First-principles data

SCAN gives a substitutional Bi impurity at the Ge site in GeSi5 (space group C2/m) (1 in 6) (remark: doubtful: it includes the strain energy of another functional's geometry) a substitution energy of 1.68 eV. r²SCAN gives Bi substituting for Zn in CdZnSeTe (space group R3m) (1 in 7) (remark: doubtful: it includes the strain energy of another functional's geometry) a substitution energy of 1.82 eV. PET-OMat-S (machine-learned potential) gives a substitutional Li impurity at the Na site in NaNbS2 (space group P63/mmc) (1 in 8) a substitution energy of -0.17 eV. PBE+D3(BJ) predicts that F substituting for S (site 2 of 2) in AlPS4 (space group P222) (1 in 16) has a substitution energy of -2.02 eV. MACE-MPA-0 (machine-learned potential) gives a substitutional S impurity at the N site (site 4 of 8) in Ge2SiN4 (space group Pm) (1 in 16) a substitution energy of 2.33 eV. r²SCAN gives a substitutional Cd impurity at the Au site (2-fold site) in Au2PbP2 (space group Cmcm) (1 in 12) a substitution energy of 0.54 eV. PBE+D3(BJ) predicts that As substituting for P (site 3 of 6) in In5AlP6 (space group Pm) (1 in 12) (remark: doubtful: it includes the strain energy of another functional's geometry) has a substitution energy of 0.11 eV. PBE+D3(BJ) gives a substitutional Hg impurity at the Zn site (site 1 of 2) in Cd2Zn2S3Se (space group P3m1) (1 in 8) (remark: doubtful: it includes the strain energy of another functional's geometry) a substitution energy of 1.21 eV. LDA predicts that a substitutional Te impurity at the As site (next to 3 Al and 1 Ga) in Ga2AlAs2Sb (space group P3m1) (1 in 8) (remark: doubtful: it includes the strain energy of another functional's geometry) has a substitution energy of 0.75 eV. PET-MAD-S 1.6 (machine-learned potential) predicts that a substitutional Nb impurity at the Ti site in Hf2ZrTi2N5 (space group C2/m) (1 in 6) has a substitution energy of 1.47 eV. PET-OMat-S (machine-learned potential) predicts that Lu substituting for Ba in Ba2ZrSnO6 (space group P4/mmm) (1 in 6) has a substitution energy of 0.27 eV. PET-OMAD-S (machine-learned potential) predicts that Hf substituting for Sc in ScTaMo4 (space group F-43m) (1 in 4) has a substitution energy of -0.32 eV. PET-OMat-S (machine-learned potential) predicts that a substitutional Br impurity at the Te site (next to 3 Ag and 1 As) in AgCuAs2Te2 (space group Pmn21) (1 in 8) has a substitution energy of -0.19 eV. SCAN gives a substitutional Ta impurity at the Nb site in NbWC (space group P4/nmm) (1 in 8) (remark: doubtful: it includes the strain energy of another functional's geometry) a substitution energy of -0.09 eV. SevenNet-l3i5 (machine-learned potential) predicts that Se substituting for As (site 3 of 3) in Al6PAs3Sb2 (space group P1) (1 in 9) has a substitution energy of -0.19 eV. PW91 gives a substitutional B impurity at the C site (site 1 of 3) in SnC (tin carbide) (space group P3m1) (1 in 12) (remark: doubtful: it includes the strain energy of another functional's geometry) a substitution energy of -1.29 eV. GGA-PBEsol gives a substitutional F impurity at the O site (next to 2 Ti) in Ba2TiNbO6 (space group Cmmm) (1 in 18) a substitution energy of -0.24 eV. r²SCAN gives a substitutional Bi impurity at the W site in NbW2CN2 (space group P-6m2) (under -2.4% of biaxial strain in the (0001) plane (on the ordered crystal's own axes), 1 in 8) (remark: doubtful: it includes the strain energy of another functional's geometry) a substitution energy of 8.33 eV. PET-OMat-S (machine-learned potential) predicts that In at a substitutional site (site 2 of 2) in R8 germanium (1 in 32) has a substitution energy of 0.45 eV. LDA gives N substituting for O (site 1 of 3) in GeSi3O8 (space group C2/m) (1 in 24) (remark: doubtful: it includes the strain energy of another functional's geometry) a substitution energy of 4.45 eV. PET-OMAD-S (machine-learned potential) predicts that a substitutional Pb impurity at the Ga site in spinel cadmium gallate (space group Fd-3m) (1 in 8) has a substitution energy of 3.30 eV. PET-OMat-S (machine-learned potential) predicts that a substitutional As impurity at the Se site in ordered CdS0.5Se0.5 (space group P3m1) (1 in 9) has a substitution energy of 1.73 eV. MACE-MPA-0 (machine-learned potential) predicts that a substitutional Ge impurity at the Ga site in BaLaGaO4 (space group P212121) (1 in 4) has a substitution energy of 0.54 eV. GGA-PBEsol gives a substitutional In impurity at the Cd site (next to 1 S and 3 Se) in Cd4SSe2Te (space group P3m1) (1 in 16) a substitution energy of 0.69 eV. rev-vdW-DF2 gives As substituting for Se in PbSe (space group Cmcm) (1 in 12) a substitution energy of 1.80 eV. GGA-PBE predicts that a substitutional Se impurity at the Te site (site 3 of 3) in a sheet of ordered HfTe1.5S1.5 (under +1% of biaxial strain in its plane, 1 in 12) (remark: doubtful: it includes the strain energy of another functional's geometry) has a substitution energy of -0.50 eV. PET-OMAD-S (machine-learned potential) gives Au substituting for Mg in Mg (space group Fm-3m) (1 in 27) a substitution energy of -1.11 eV. r2SCAN+rVV10 gives Fe substituting for Co (site 2 of 2) in Co3NiSi8 (space group Fmmm) (1 in 6) (remark: doubtful: it includes the strain energy of another functional's geometry) a substitution energy of 0.90 eV. optB88-vdW predicts that a substitutional Cl impurity at the Se site (site 3 of 6) in Pt4SSe6Te (space group P3m1) (1 in 24) (remark: doubtful: it includes the strain energy of another functional's geometry) has a substitution energy of 0.04 eV. SevenNet-0 (machine-learned potential) gives a substitutional Ag impurity at the Si site in TiSiO4 (titanium orthosilicate) (space group Cmmm) (1 in 4) a substitution energy of 9.89 eV. PBE+D3(BJ) predicts that a substitutional Y impurity at the Hf site in HfTaS3Se (space group P3m1) (1 in 4) has a substitution energy of 0.26 eV. GGA-PBEsol predicts that Ag substituting for Pb in PbSnSTe (space group R3m) (1 in 7) (remark: doubtful) has a substitution energy of 1.00 eV.